Q: What does B3LYP-D4/C-PCM give for the Al2O3 model cluster Al(OH)F(H2O)-OAl(OH)2(H2O) at the second transition state of its aluminum–oxygen bond scission by HF in aqueous medium (3 further explicit waters, etchant at 1 mol/L, a path on which the metal first binds the new group; at this point: Al-O breaks)?
A: The Al-O distance (bond to the leaving group) is 2.841 Å and the magnitude of the imaginary frequency is 87 cm-1.

Q: What does vdW-DF2 give for H(ads) on bare IrO2(110), atomic adsorption (coverage of 0.83 nm⁻²) (remark: the same calculation in r2SCAN+rVV10 missed its lab check; the thin slab distorts)?
A: The adsorption energy (negative if bound) is -3.69 eV and the adsorption energy (against half a free H2 molecule) is -1.24 eV.

Task: estimate the LAK + Boltzmann transport with a constant relaxation time result for Cd2Ge2Sr (I4/mmm) (cell and coordinates from the r²SCAN meta-GGA) (remark: the same calculation in r2SCAN missed its lab check on Hall coefficients for a constant mean free path; the mean Hall coefficient's sign depends on the scattering that is assumed).
Answer: ordinary weak-field Hall coefficient at 295 K (negative if electron-like) (field along a) 8.61 ×10⁻¹⁰ m³/C, ordinary weak-field Hall coefficient at 295 K (negative if electron-like) (field along c) 4.80 ×10⁻¹⁰ m³/C and ordinary weak-field Hall coefficient at 295 K (negative if electron-like) (averaged over directions) 7.34 ×10⁻¹⁰ m³/C

Q: What does scalar-relativistic Hartree-Fock give for an isolated pair of neutral Ar and Bi atoms (lowest electronic state found, relative to the separate atoms) (remark: not checked against measurements)?
A: The interaction energy (0.3 Å apart) is 8667.8 eV, the interaction energy (0.35 Å apart) is 5862.5 eV, the interaction energy (0.4 Å apart) is 4076.6 eV, the interaction energy (0.45 Å apart) is 2907.8 eV, the interaction energy (0.5 Å apart) is 2132.4 eV and the interaction energy (0.6 Å apart) is 1229.3 eV.

Task: estimate the scalar-relativistic PBE0 result for a neutral V atom interacting with a neutral Y atom in vacuum (spin-polarized (unrestricted), lowest state found) (remark: unlike r2SCAN's).
Answer: net number of unpaired spins (1.2 Å apart) 2, net number of unpaired spins (1.3 Å apart) 2, net number of unpaired spins (1.4 Å apart) 2, net number of unpaired spins (1.5 Å apart) 2 and net number of unpaired spins (1.6 Å apart) 2

Q: What does r2SCAN give for an O vacancy with added 2 H near the interface of amorphous HfO2 on amorphous In2O3 (6.5 Å into the amorphous In2O3 from interface 1) (remark: one site in one model; the passivant doesn't stay bonded at the defect; this method missed its lab check)?
A: The O-H bond length (charge state +4) is 0.966 Å, the harmonic O-H stretch wavenumber (charge state +4) is 3732 cm-1, the anharmonic O-H stretch wavenumber (charge state +4) is 3551 cm-1, the harmonic O-D stretch wavenumber (charge state +4) is 2717 cm-1 and the anharmonic O-D stretch wavenumber (charge state +4) is 2620 cm-1.

Task: estimate the r²SCAN+rVV10 result for the etch step (*Si)2SiBr2 + HBr(g) → (*Si)SiBr3 + *SiH (HBr breaking the Si-Si back bond; once the site has reacted with 1 HBr) on Si(100)(2×1) with two H atoms per dimer (one on each Si) (cell area 1.18 nm²) (remark: this method missed its lab check on barriers).
Answer: activation barrier (from the adsorbed state) 1.33 eV, transition-state energy (relative to the separated reactants) 1.16 eV and reverse barrier 1.75 eV

Q: What does ωB97M-V with measured sublimation enthalpies and rev-vdW-DF2's formation energy of the solid give for the reaction of WO2Cl2(g) with 5 SiH2Cl2(g) to give WSi2(s), SiCl2(g), 2 SiO(g) and 10 HCl(g) (remark: this method missed its lab check)?
A: The reaction enthalpy at 298 K is 8.91 eV.